Q: What does r2SCAN+rVV10 give for the etch step (*Sb)2(*SbF)GaF → the surface without it + GaF(g) (GaF leaving; once the site has reacted with 1 F2) on clean GaSb(110) (1.58 nm² surface cell)?
A: The zero-point contribution to ΔE_rxn to the separated products is -0.05 eV.